Simulation summary

Formula & System & Theory & Remark & Core-level As 3d binding-energy shift (relative to the mean line inside the In0.5Ga0.5As without the defect) [eV] \\
\hline
Al$_2$O$_3$ on arsenic-terminated (001) In$_{0.5}$Ga$_{0.5}$As & As atom (bonded to 1 Ga at 2.42 Å, 1 Al at 2.47 Å and 1 In at 2.66 Å; 5.5 Å from the defect's centre; 1.0 Å into the In0.5Ga0.5As from the interface) at a regular As-As bond with added 2 H (charge 0; 1.2 Å into the In0.5Ga0.5As from the interface) in a stack & r2SCAN ΔSCF on HSE06 geometries & atoms' shifts narrowly missed their lab check; one small model of the interface; the alloy is an ordered stand-in; atoms move off their sites & -0.37 \\